Calculated properties

According to ωB97M-V//PBE0-D3(BJ), the gas-phase reaction HfEt(OMe)3 → Hf(OMe)3 + Et (remark: not checked against measurements) has a Gibbs energy of reaction at 700 K and 1 bar of 163 kJ/mol.

At the ωB97M-V//PBE0-D3(BJ) level, the gas-phase reaction [Ca(OMe)2]2 → 2 Ca(OMe)2 (remark: not checked against measurements) shows a Gibbs energy of reaction at 700 K and 1 bar of 107 kJ/mol.